When the reaction MoO2(acac)2(g) + 7/4 BH3(g) → Mo(s) + 7/4 BH2OC(CH3)(CHC(CH3)(O))(g) + 5/4 CO2(g) + 7/4 H2(g) (acac: acetylacetonate) is calculated with optB88-vdW//rev-vdW-DF2 (remark: this method missed its lab check, putting depositions too far uphill), the electronic reaction energy is -1.21 eV, the reaction free energy with each gas at 1 bar (200 °C) is -2.48 eV, the reaction free energy with each gas at 1 bar (300 °C) is -2.72 eV and the reaction free energy with each gas at 1 bar (400 °C) is -2.95 eV.
When the reaction Ru(C6H6)(tmm)(g) + 11 O3(g) → Ru(s) + C6H6(g) + 4 CO2(g) + 11 O2(g) + 3 H2O(g) (tmm: trimethylenemethane) is calculated with r²SCAN+rVV10//rev-vdW-DF2 (remark: this method missed its lab check, putting depositions too far uphill), the electronic reaction energy is -44.23 eV, the reaction free energy with each gas at 1 bar (200 °C) is -48.87 eV, the reaction free energy with each gas at 1 bar (300 °C) is -49.88 eV and the reaction free energy with each gas at 1 bar (400 °C) is -50.86 eV.
We ran optB88-vdW//rev-vdW-DF2 on the reaction 1/2 [RhCl(PF3)2]2(g) + 1/2 H2(g) → Rh(s) + 2 PF3(g) + HCl(g) (remark: this method missed its lab check, putting depositions too far uphill) and found that its electronic reaction energy is 1.13 eV, its reaction free energy with each gas at 1 bar (200 °C) is -0.55 eV, its reaction free energy with each gas at 1 bar (300 °C) is -0.87 eV and its reaction free energy with each gas at 1 bar (400 °C) is -1.18 eV.
We ran rev-vdW-DF2 on the reaction Ir(MeCp)(chd)(g) + 24 H2O(g) → Ir(s) + 12 CO2(g) + 63/2 H2(g) (chd: 1,3-cyclohexadiene) (remark: this method missed its lab check, putting depositions too far uphill) and found that its electronic reaction energy is 10.22 eV, its reaction free energy with each gas at 1 bar (200 °C) is -4.74 eV, its reaction free energy with each gas at 1 bar (300 °C) is -6.70 eV and its reaction free energy with each gas at 1 bar (400 °C) is -8.76 eV.